When Mg replacing Mn in manganese palladium sulfide MnPd5S in P4/mmm, #123 (on 1 of 4 sublattice sites) is calculated with BLYP, the density of states within about 0.4 eV of the Fermi level is 0.430 states/eV per atom, the spin polarisation near the Fermi level is 11.31 %, the net spin moment of the cell is 14.56 μB and the largest spin moment on one atom is 4.219 μB. When the manganese tin selenide Mn3Sn2Se2 in R-3m, #166 is calculated with AM05, the density of states within about 0.4 eV of the Fermi level is 0.568 states/eV per atom, the spin polarisation near the Fermi level is -17.96 % and the largest spin moment on one atom is 1.815 μB. When As replacing P in barium strontium palladium phosphide BaSrPd2P2 in P-3m1, #164 (on 1 of 8 sublattice sites) is calculated with BEEF-vdW, the density of states within about 0.4 eV of the Fermi level is 0.571 states/eV per atom. When Ga substituting for Mg in Mg2VO4 in Fd-3m (1 in 8) is calculated with HSE06 (remark: doubtful: the cell's symmetry or starting geometry may have kept it from a lower structure), the density of states within about 0.4 eV of the Fermi level is 0.073 states/eV per atom and the largest spin moment on one atom is 1.227 μB. When a neutral Ni monovacancy in a sheet of iridium nickel selenide IrNi3Se8 (36-atom supercell) is calculated with r2SCAN, the density of states within about 0.4 eV of the Fermi level is 0.390 states/eV per atom. We ran PBEsol on a neutral C vacancy in Hf4Ti2CN5 in P3m1 (48-atom cell) and found that its density of states within about 0.4 eV of the Fermi level is 0.328 states/eV per atom. When Pt2GeBi in Pbcm, #57 is calculated with r2SCAN, the density of states within about 0.4 eV of the Fermi level is 0.428 states/eV per atom. We ran TM on Hf replacing Co in cobalt zirconium silicide Co2ZrSi2 in I4/mmm, #139 (on 1 of 10 sublattice sites) and found that its density of states within about 0.4 eV of the Fermi level is 0.548 states/eV per atom.